DFT results

Q: What does BEEF-vdW give for Y3ScO in Pm-3m?
A: The Poisson's ratio (Hill average) is 0.340, the longitudinal speed of sound in a polycrystal is 4.586 km/s, the transverse speed of sound in a polycrystal is 2.260 km/s and the elastic Debye temperature is 264.7 K.

Q: What does PBEsol0 give for CoAsO4 in C2/m?
A: The calculated band gap is 4.90 eV.

Q: What does WC give for Ti2BTe in R-3m?
A: The density of states within about 0.2 eV of the Fermi level is 0.682 states/eV per atom and the mean Fermi velocity is 3.216 10⁵ m/s.

Q: What does PET-MAD-S 1.6 (machine-learned potential) give for Nb3Ge in Pm-3m?
A: The formation energy is -0.25 eV/atom.